Calculated properties

A sheet of Ge2MoCrTe6 (+2% biaxial strain in its plane) was studied in GGA-PBEsol, where its net moment equals 0.58 μB/atom.